DFT results

We ran LAK on r2SCAN geometries on an O atom (bonded to 1 In and 3 Zn; 2.68 Å from the defect) at an O vacancy with one H 2.2 Å away (charge -1; as H on metal; the missing O was bonded to 1 Ga and 2 Zn; the metals nearest to the vacant site are In at 1.6 Å, In at 1.8 Å, Ga at 2.5 Å, Zn at 2.6 Å and Zn at 3.2 Å) in amorphous 2:1:3 indium-gallium-zinc oxide (remark: such values missed their lab check; a learned potential made the glass; the structure isn't a minimum in HSE06; metals trap two of the electrons, and in HSE06 such forms are almost never as stable as charge +1; includes a lasting rearrangement of the glass; the sign means little, as η is near 1) and found that its C_Q(¹⁷O) is 1.98 MHz.
When a Ta atom (bonded to 5 C at 2.14 to 2.33 Å; 2.2 Å from the defect's centre; in the electrode's outer plane) at an O vacancy (2.1 Å into the monoclinic HfO2(001) from the electrode's outer plane) in a stack of monoclinic HfO2(001) between TaC(001) electrodes is calculated with LAK ΔSCF on r2SCAN geometries (remark: atoms' shifts narrowly missed their lab check; one small model of the interface; the stack has a lower, rebuilt form; atoms move off their sites), the change in the same atom's Ta 4f binding energy on introducing the defect is -0.09 eV.
We ran r2SCAN+rVV10//rev-vdW-DF2 on the reaction chd* → cyclo[CH2CHCHCHCHCH]* + H* on Rh(111) precovered with 1.9 (EtCp) per nm² (1.57 nm² cell, chd: 1,3-cyclohexadiene) (remark: the same calculation in rev-vdW-DF2 missed its lab check on clean surfaces' barriers; the slab's lower magnetic state isn't used) and found that its energy barrier for the surface reaction from the adsorbed initial state is 0.30 eV.
We ran r²SCAN on an O atom (bonded to 3 In and 1 Zn; 3.12 Å from the defect) at an O vacancy holding two H (charge +2; as one H on metal and a hydroxyl; the missing O was bonded to 4 Zn; nearest metals Zn at 1.9 Å, Zn at 1.9 Å, Zn at 2.0 Å, Zn at 2.0 Å and Ga at 3.6 Å) in amorphous 5:1:6 indium-gallium-zinc oxide (remark: not checked against measurements; a learned potential made the glass; without the cell's charged background, about 0.2 eV higher per unit of positive charge; with the core hole its sign may differ) and found that its O 1s XPS binding energy shift (initial-state approximation) referenced to the mean of all O sites in the defect-free film is 0.22 eV and its initial-state chemical shift of the O 1s XPS binding energy from the same atom's defect-free value is 0.07 eV.
When the Si vacancy-H complex in the near-interface region of SiO2 on polar faces of 4H-SiC (depth 0.7 Å in the 4H-SiC, SiO2 on Si-face (0001), interface 1) is calculated with r²SCAN (remark: one site in one model; not checked against measurements), the E_bind of H (isolated-atom reference, positive = stable against loss of the atom), same charge -2 with and without the atom is 4.24 eV, the E_bind of H (isolated-atom reference, positive = stable against loss of the atom), same charge -3 with and without the atom is 4.36 eV and the energy released on binding a free H atom with the Fermi level at the bottom of the 4H-SiC conduction band is 4.36 eV.
When the Ge–Ge complex (Ge_Si–Ge_Si) in beta-trisilicon tetranitride (charge -1, spin 1/2, about C1 symmetry, nucleus: Ge with 4 N at 1.87 to 1.93 Å, part of the defect and with the most spin) is calculated with PBEsol on HSE06 geometries (remark: this charge is never the stable one; the sign means little, as η is near 1), the ⁷³Ge NQCC (eQV_zz/h) is 16.4 MHz.
When Bi replacing Sn (Bi_Sn) in rutile stannic oxide (charge 0, spin 1/2, about D2h symmetry, nucleus: Sn with 6 O at 2.06 to 2.07 Å, 5.73 Å from the atom with the most spin, mean of 8 alike) is calculated with HSE06 (remark: the isotropic part lacks core polarization), the principal ¹¹⁹Sn hyperfine coupling constant of smallest magnitude is -40.1 MHz, the A(¹¹⁹Sn) principal value (middle in magnitude) is -40.2 MHz and the principal ¹¹⁹Sn hyperfine coupling constant of largest magnitude is -41.1 MHz.
When RuCp2 adsorbed on bare Pt(111) (coverage 0.94 per nm², intact) is calculated with r2SCAN+rVV10 (remark: the program warned about an electronic state; partly dissociated, with a bond stretched by over 18%), the shortest adsorbate–surface Ru–Pt distance is 2.50 Å, the shortest adsorbate–surface C–Pt distance is 2.07 Å, the largest change in ruthenium-carbon bond length on adsorption is 2.369 Å, the maximum adsorption-induced C–C bond length change is 0.088 Å and the largest change in carbon-hydrogen bond length on adsorption is 0.019 Å.
When the band of the bend of OH bonded to two Al (mixed with the rock of CH3 bonded to Si; the lower in wavenumber of 2 such; 2 modes per cell) at the reacting site before the step O-H* + O-SiMe2(NMe2)* → (O)2SiMe2* + HNMe2 (earlier: SiMe2(NMe2)2 binds at O-H and loses NMe2 as HNMe2) on hydroxylated α-Al2O3(0001), with 15.3 bridging OH per nm² (1.4 nm² cell) is calculated with r2SCAN+rVV10, the contribution of the assigned motion to the band is 57 %.
We ran r²SCAN on the Be–Fe complex (Be_Ga–Fe_Ga) in monoclinic gallia (lowest-energy configuration for each charge state) (remark: not checked against measurements) and found that its relaxation volume of the defect with charge 0 is -6.4 Å3.
When Zn2SnO4 (P4122) with Cl on 6.25% of the O sites (3.1×10²¹ cm⁻³) (periodic array of neutral dopants, site beside 3 Zn and 1 Sn, at the undoped r2SCAN lattice, no spin-orbit coupling) is calculated with HSE06 on r2SCAN geometries (remark: not checked against measurements), the shift on doping of the fourth-lowest level into which the valence band edge splits is 0.045 eV and the spectral weight of the fourth-lowest level into which the valence band edge splits is 29 %.
When an O vacancy with 2 N in place of 2 O beside it near the interface of amorphous Al2O3 on ZnO(11-20) (0.5 Å into the amorphous Al2O3 from interface 1) is calculated with HSE06 (remark: one site in one model), the total spin magnetization in charge state +2 is 0.00 Bohr magnetons.
When the B–Sc complex (B_C–Sc_Si) in 4H-carborundum (space group P63mc, #186) (4H polytype, charge 0, on the C site with 4 Si at 1.88 to 1.90 Å and the Si site with 4 C at 1.88 to 1.89 Å, atom: B with 3 Si at 1.91 to 1.96 Å and 1 Sc at 2.22 Å, part of the defect) is calculated with PBEsol ΔSCF on r2SCAN geometries (remark: such values missed their lab check, which had only other elements; less sure, as charge may have moved towards the hole), the ΔE_B(B 1s) relative to B_Si (q = -1) is -1.38 eV.
When an oxygen divacancy (v_O–v_O) in ZrSiO4 (zirconium orthosilicate) (space group I41/amd, #141) (charge -1, spin 1/2, about C2 symmetry, nucleus: O with 1 Si at 1.64 Å and 2 Zr at 2.12 to 2.23 Å, 2.23 Å from the atom with the most spin, mean of 2 alike) is calculated with HSE06 (remark: this charge is never the stable one), the ¹⁷O A_iso is 0.19 MHz, the anisotropic part b of the ¹⁷O hyperfine interaction (A∥ = a_iso + 2b) is -1.63 MHz, the nuclear quadrupole coupling constant of ¹⁷O is -3.31 MHz, the nuclear quadrupole coupling asymmetry η is 0.69, the local spin population from Voronoi analysis is 0.026 electrons and the p-orbital spin population in the atom's PAW sphere is 0.003 electrons.
We ran HSE06 (partly with r2SCAN force constants) + T-matrix and Boltzmann transport on Cd on Si's site in zinc-blende GeSi (space group F-43m) (ordered model, charge -2, no free-carrier scattering, 1e20 defects/cm³) (remark: the same calculation in r2SCAN missed its lab check on dopants that give free carriers; the real, disordered material conducts heat much less well) and found that its relative reduction in κ_ph (300 K) is 68 % and its Δ(1/κ) at 300 K is 16 m K/kW.
When the reaction CH3* + H* → CH4(g) (recombinative desorption) at an adatom and the nearest rest atom (N-CH3 and In-H) on otherwise H-covered InN(0001)-(2×2) N-adatom surface (1.30 nm² surface cell) is calculated with RPBE//r2SCAN+rVV10 (remark: r2SCAN+rVV10 missed its lab check on barriers; a lower path may exist), the forward activation energy is 3.83 eV and the reverse barrier from the adsorbed products is 2.78 eV.
When the reaction AlH(dmap)* → Al(dmap)* + H* on Al/Cu-terminated θ-CuAl2(101) (dmap: 1-dimethylamino-2-propoxide) is calculated with rev-vdW-DF2 (remark: this method missed its lab check), the energy barrier for the surface reaction from the adsorbed initial state is 0.40 eV.
We ran LAK on r2SCAN geometries on a Ga atom (bonded to 4 O; to 5 O without the defect; 3.65 Å from the defect) at interstitial H (charge -1; as a hydroxyl; nearest metals Ga at 2.4 Å, Ga at 2.6 Å, Ga at 2.7 Å, Ga at 2.7 Å and Ga at 2.8 Å) in a-InGaO (In:Ga = 1:5) (remark: such values missed their lab check; a learned potential made the glass; metals trap two of the electrons, and in HSE06 such forms are almost never as stable as charge +1) and found that its ⁷¹Ga quadrupole coupling C_Q (eQV_zz/h) is -18.7 MHz.
We ran rev-vdW-DF2 on the reaction N2H4* → NH2NH* + H* on Ru(0001) precovered with 11.8 F per nm² (1.02 nm² cell) (remark: the barrier may be too high, as the path starts above the reactants' lowest state) and found that its N-H bond length in the transition state (breaking bond) is 1.50 Å, its TS imaginary mode frequency with a frozen slab (absolute value) is 1166 cm⁻¹, its total net Bader charge of the adsorbed species in the TS geometry is 0.27 e and its ZPE difference between transition state and initial state is -0.21 eV.
We ran HSE06 on r2SCAN geometries on an O vacancy holding one H (charge 0; as H on metal; the missing O was bonded to 2 Ga and 1 Zn; nearest metals Ga at 1.8 Å, Ga at 1.9 Å, Zn at 3.3 Å, Ga at 3.3 Å and Ga at 3.3 Å) in amorphous Ga-Zn oxide (Ga:Zn = 2:1) (remark: not checked against measurements; a learned potential made the glass; the structure isn't a minimum in HSE06; it may ionize in a larger cell; this form is never the stable one in HSE06) and found that its In, Ga and H hyperfine-induced ESR width (SD of the full spectrum about its centre) is 133.8 mT, its standard deviation of the complete electron paramagnetic resonance line shape from hyperfine coupling to all indium, gallium and hydrogen nuclei but the single largest contributor is 2.1 mT and its normalized participation ratio of the spin density (~170-atom cell) is 0.022.
We ran rev-vdW-DF2 on SiH3N(CH3)2 adsorbed on Si-terminated TaSi2(10-12) precovered with 7.9 Br per nm² (1.53 nm² cell) (remark: the layer has a lower arrangement that the search missed; may include a further rebuilding of the surface; a rough estimate, and no saddle; the path's top lies elsewhere) and found that its molecular penetration barrier of the covering layer, gas-phase reference is 0.97 eV.
When the substitution step from [CrO2(OH)2] + C4H6O6 to [CrO2(C4H5O6)(OH)] + H2O in water (ligand, in any protonation state: L-tartrate) is calculated with LC-ωPBE-D3(BJ)/SMD//B3LYP-D4 with no outer waters (remark: not checked against measurements, and ωB97M-V/SMD's mean absolute error on binding constants is 9.3 log units), the logarithmic equilibrium constant log K at 25 °C is -1.4.
When a C atom (in C8H21N2Si; bonded to 3 H and C; one of 4 alike) of reacted SiH2(NEt2)2 (split into C8H21N2Si (on O) and H (on Mo)) on Mo(110), with half a layer of O in threefold hollows (2×1) (coverage 0.55 per nm²) is calculated with r2SCAN on r2SCAN+rVV10 geometries (remark: other products may be lower; the hole is probably overscreened in this small cell), the Bader charge of C with the core hole (hole charge included) is -1.09 e and the Bader electrons gained by the adsorbate upon core-hole creation (overestimates the charge transfer) is 0.21.
When the reaction C2H5* → C2H5(g) (desorption of a radical) at a surface Ga atom on otherwise adsorbate-free GaP(001) in the 2×4 mixed-dimer structure (an adjacent P free of adsorbates, cell area 2.36 nm²) is calculated with RPBE//r2SCAN+rVV10 (remark: not checked against measurements), the energy change on desorption is 0.86 eV.